Calculated properties

Zn₄B₆O₁₃ (space group I-43m, cubic), temperature: 300
functional: r2SCAN meta-GGA
share of the heat-carrying phonons' scattering that is by four-phonon collisions at 300 K by the Boltzmann equation in r2SCAN: 4.7 %

Ba₃WC₃(20-21) (space group P6₃, hexagonal)
functional: r2SCAN meta-GGA
surface energy: 0.3 J/m2